Compound  Space group  System  Theory  Remark  Result
alpha-quartz SiO2  P3221  Nb on Si's site, charge 0, spin 1/2, about C2 symmetry, nucleus: Si with 4 O at 1.60 to 1.62 Å, 3.22 Å from the atom with the most spin, mean of 2 alike  r2SCAN on HSE06 geometries  the isotropic part lacks core polarization  ²⁹Si isotropic hyperfine coupling constant -14.7 MHz; anisotropic part b of the silicon-29 hyperfine interaction (where A∥ = a + 2b) -1.09 MHz
Mo(110), with half a layer of O in threefold hollows (2×1)  -  surface Mo atom (bonded to H, O and 10 Mo; 1.1 Å below the adsorbate-free surface's top heavy atom) beside reacted HF (split into F (on Mo) and H (on Mo)), coverage 0.89 per nm²  r2SCAN+rVV10  other products may be lower  internuclear distance of the molybdenum-hydrogen bond 1.86 Å; internuclear distance of the molybdenum-oxygen bond 2.05 Å; length of the shortest molybdenum–molybdenum bond 2.65 Å; Mo-Mo bond length (max) 3.20 Å
(0001) LaF3 surface  -  reaction La* + 3 F* + 2 HNMe2(g) → La vacancy + LaF(NMe2)2(g) + 2 HF(g) at a top La atom (originally bonded to 9 F), 1.33 nm² supercell  HSE06-D3(BJ)//r2SCAN+rVV10  r2SCAN+rVV10 missed its lab check on which materials etch  overall reaction energy, normalised to the number of atoms removed 8.76 eV
CH3CH2OH* → CH3CH2O* + H* on Ni(111)  -  -  harmonic transition-state theory on optB88-vdW//rev-vdW-DF2  the same calculation in rev-vdW-DF2 missed its lab check on barriers  log10 k_fwd (s⁻¹) at 200 °C 5.4; log10 k_fwd (s⁻¹) at 300 °C 6.7; log10 k_fwd (s⁻¹) at 400 °C 7.6; log10 of the reverse rate constant in s⁻¹ at 300 °C, per site at unit coverages 1.5; log10 of the reactive sticking probability at 300 °C -3.6
Li_i in a-SiBCN:H (8% H)  -  charge state +1, averaged over cells  r2SCAN+rVV10 on r2SCAN geometries  not checked against measurements; the glass is a bond-switching model; the guest binds to a flaw of the glass in some cells  barrier for 10 Å migration out of its deepest site 1.20 eV
alpha-titanium  P63/mmc, no. 194  V_Ti-mediated Zn_Ti diffusion, path: the lowest for long-range travel within one plane  RPBE  -  E_m 0.72 eV
the gas-phase dissociation Si(vinyl)F2⁺ → SiF2⁺ + C2H3  -  -  ωB97M-V//ωB97X-D3(BJ)  not checked against measurements  energy of dissociation at 0 K 5.40 eV
C54 titanium disilicide  Fddd, no. 70  Ag_Ti  GGA-PBEsol  not checked against measurements  formation energy relative to the unstrained crystal at -1.5% hydrostatic volume strain 51 meV; formation energy relative to the unstrained crystal at +1.5% hydrostatic volume strain -53 meV; strain-induced change in formation energy, (001) biaxial strain of -2% 23 meV; strain-induced change in formation energy, (001) biaxial strain of +2% -123 meV; formation energy change ΔE_form (uniaxial stress ∥ [100], -1% strain) -12 meV; formation energy change ΔE_form (uniaxial stress ∥ [100], +1% strain) 2 meV
reaction Ru(dmbd)(CO)3* → Ru(CO)3* + dmbd* on Ru(0001) precovered with 7.5 H per nm²  -  1.59 nm² cell, dmbd: 2,3-dimethylbutadiene  harmonic transition-state theory on rev-vdW-DF2  this method missed its lab check on clean surfaces' barriers; a ligand is bound by another atom than usual; DFT didn't follow the whole path; may be too fast, as any rise to the separated fragments isn't counted  log10 k_fwd (s⁻¹) at 200 °C -0.2; log10 k_fwd (s⁻¹) at 300 °C 2.2; log10 k_fwd (s⁻¹) at 400 °C 4.0
NiPPd  P-62m, no. 189  r2SCAN-relaxed structure  HSE  -  ballistic conductance per unit area across the (0001) plane 0.522 ×10¹⁵ S/m²; ballistic conductance per unit area across the (10-10) plane 0.509 ×10¹⁵ S/m²; ballistic conductance per unit area across the (11-20) plane 0.525 ×10¹⁵ S/m²; ballistic conductance per unit area across the (10-11) plane 0.527 ×10¹⁵ S/m²
SrNi2P4  Fddd  r2SCAN structure, axes a < b < c  r2SCAN + Boltzmann transport with a constant mean free path  not checked against measurements  orbital MR (B ⊥ I, Bλ = 100 T nm, three-axis average) 2.1 %; orbital MR (B ⊥ I, Bλ = 1000 T nm, three-axis average) 57 %; longitudinal orbital MR (three-axis average, field × mean free path = 100 T nm) 0.70 %; longitudinal orbital MR (three-axis average, field × mean free path = 1000 T nm) 17 %
reactant complex (RC) for the ligand-exchange reaction SiH3N(CH3)2 + BH3 → SiH4 + BH2N(CH3)2 in the gas phase  -  spin-zero state  PBE0-D3(BJ)//ωB97X-D3(BJ)  not checked against measurements  enthalpy minus the summed enthalpies of the isolated reactants, all at 298 K -138.5 kJ/mol
gas-phase HI activation by Co(CO)2(NO) through oxidative addition to yield CoHI(CO)2(NO)  -  -  r2SCAN-D4//ωB97X-D3(BJ)  the same calculation in ωB97M-V missed its lab check on transition metals' reaction enthalpies; spin-contaminated; the path may end in a higher isomer of the product  ΔH of reaction at 298 K -89.3 kJ/mol
gaseous In(allyl)Me⁻  -  singlet, anion of: (allyl)(methyl)indium  ωB97X-D3(BJ)  a structure keeps a stray imaginary mode  Hirshfeld partial charge on indium -0.03 e; sum of Hirshfeld atomic charges over the allyl ligand -0.57 e; Hirshfeld partial charge on the methyl (Me) ligand -0.40 e
Zn0.67Mg0.33O in the wurtzite structure with 4.17% of its O atoms removed without charge compensation  -  cell and ions relaxed to zero stress, single Zn32Mg16O46 SQS cell  r²SCAN  not checked against measurements  longitudinal bulk acoustic wave velocity along the c axis, open circuit 6.46 km/s
gaseous [Sn(OEt)4]2  -  -  PBE0-D3(BJ)  -  total dipole moment 0.01 D; E_HOMO -7.56 eV; computed HOMO-LUMO energy gap 6.33 eV; zero-point vibrational energy 1481.9 kJ/mol; standard molar entropy at 298 K 961 J/(mol K); harmonic frequency of the strongest IR band 1127 1/cm
AlF2I on Al-terminated γ-TiAl(110)  -  -  rev-vdW-DF2  -  shortest Al-Ti distance (adsorbate Al, surface Ti) 2.74 Å; shortest bond from adsorbate Al to surface Al 2.76 Å; shortest F-Al distance (adsorbate F, surface Al) 1.90 Å; r(Al–F) within the adsorbate 1.84 Å; r(Al–I) within the adsorbate 2.56 Å
elemental tantalum  Im-3m, no. 229  fluorine diffusing interstitially, F in 4-fold Ta coordination at the rate-determining saddle point for three-dimensional diffusion  r²SCAN  rough, from a coarse k-mesh  relaxation volume 11.3 Å^3
aluminium  Fm-3m, no. 225  W_Al at the (111) intrinsic stacking fault  PBEsol on rescaled r2SCAN geometries (VASP)  not checked against measurements; a relaxation didn't converge; the reference site may not be converged  segregation energy at the site closest to the fault plane (negative = bound) 0.022 eV; E_seg at the most stable site near the fault, negative for binding -0.066 eV
a-In–Ga–Zn–O with cation ratio In:Ga:Zn = 5:1:6  -  Zn atom (bonded to 5 O; 3.90 Å from the defect) at an O vacancy holding one H (charge -1; as H on metal; the missing O was bonded to 1 In, 1 Ga and 1 Zn; nearest metals Ga at 1.6 Å, In at 2.2 Å, Zn at 2.9 Å, In at 3.3 Å and In at 3.5 Å)  HSE06 on r2SCAN geometries  such values missed their lab check; a learned potential made the glass; it may ionize in a larger cell; metals trap two of the electrons, and in HSE06 such forms are almost never as stable as charge +1  ⁶⁷Zn quadrupole coupling C_Q (eQV_zz/h) -13.2 MHz
α-aluminum(III) oxide  -  (C_Al + Cl_O) complex, charge +2, C1 symmetry, local vibrational mode: the 2nd highest of 3  HSE06 at r2SCAN's lattice  its lab check passed, but had no case like this  harmonic wavenumber 1476 1/cm
unsupported 8-cation-layer (011) slab cleaved from ferroelectric o-HfO2 (Pca21)  -  polar along c, added OH⁻/H⁺ ion pairs at 1 per 37 Å² cell, anion on the positive face and cation on the negative  r2SCAN+rVV10  not checked against measurements  average bond distance in metal layer 7 counting from the positively polarised surface 2.137 Å; average bond distance in metal layer 8 counting from the positively polarised surface 2.080 Å
gaseous SiF4(NHMe2)  -  name: (dimethylamine)tetrafluorosilicon  B2GP-PLYP-D3(BJ)//ωB97X-D3(BJ)  not checked against measurements; the ion is at best metastable  vertical detachment energy (VDE) of the anion as a loosely bound fragment complex 2.60 eV
gas-phase dissociative electron attachment e⁻ + ZnEt(NCO) → ZnEt + NCO⁻  -  -  CCSD(T)//ωB97X-D3(BJ)  not checked against measurements  thermochemical threshold at 0 K 1.13 eV
β-trisilicon tetranitride  -  (Ti_Si + H_i) complex, charge -2, spin 1/2, about Cs symmetry, nucleus: Ti with 1 H at 1.78 Å and 4 N at 1.93 to 2.07 Å, part of the defect and with the most spin  DD-PBE0 on HSE06 geometries  transition-metal guests' couplings missed their lab check; the orbital term is left out, and may be large  A_dip(⁴⁷Ti) (A∥ = A_iso + 2A_dip) 15.5 MHz
CHCCHO(ads) → HCO(ads) + CHC(ads) on Co(0001)  -  -  harmonic transition-state theory on rev-vdW-DF2  this method missed its lab check on barriers  log10 k_fwd (s⁻¹) at 200 °C 5.0; log10 k_fwd (s⁻¹) at 300 °C 6.5; log10 k_fwd (s⁻¹) at 400 °C 7.5; log10 of the reverse rate constant in s⁻¹ at 300 °C, per site at unit coverages 8.8; log10 of the reactive sticking probability at 300 °C 0.0
copper  Fm-3m, no. 225  [011] step on the (100) surface, obtained from the unreconstructed stepped (11 -1 1) surface with single-layer steps and 13.9 Å terraces  LDA on rescaled PBEsol geometries  the same calculation in r2SCAN+rVV10 missed its lab check  formation energy per step-edge period 170 meV; step energy per unit length 68.0 meV/Å
gas-phase reaction AlCl2(OMe) → AlCl(OMe) + Cl  -  -  CCSD(T)//PBE0-D3(BJ)  not checked against measurements  bond dissociation enthalpy (BDE) at 298 K 485.9 kJ/mol
wurtzite GaN  P63mc  interstitial N, charge -1, atom: N with 1 N at 1.45 Å and 2 Ga at 1.82 Å, bonded to the defect's own N  PBEsol ΔSCF on r2SCAN geometries  such values missed their lab check  N 1s core-electron binding energy shift (ΔCEBE) relative to the pristine lattice -1.12 eV
Al(N(CH3)2)2(acac)* → Al(N(CH3)2)(acac)* + N(CH3)2* on the Al/Ir-terminated IrAl(110) surface  -  acac: acetylacetonate  harmonic transition-state theory on RPBE//rev-vdW-DF2  -  log10 of the reverse rate constant in s⁻¹ at 300 °C, per site at unit coverages -4.3; log10 of the reactive sticking probability at 300 °C -17.8
amorphous InGaZnO4 (cooled at 270 K/ps)  -  O atom (bonded to 1 In, 1 Ga and 2 Zn; 3.10 Å from the defect) at interstitial H (charge +1; as a hydroxyl; nearest metals Zn at 2.3 Å, In at 2.5 Å, Zn at 2.8 Å, In at 2.9 Å and Zn at 3.1 Å)  LAK on r2SCAN geometries  such values missed their lab check; a learned potential made the glass  NQCC C_Q for ¹⁷O 3.12 MHz
the gas-phase dissociative electron attachment e⁻ + H2SO4 → SO2(OH) + OH⁻  -  parent molecule: sulfuric acid  CCSD(T)//ωB97X-D3(BJ)  not checked against measurements  thermochemical threshold at 0 K 2.12 eV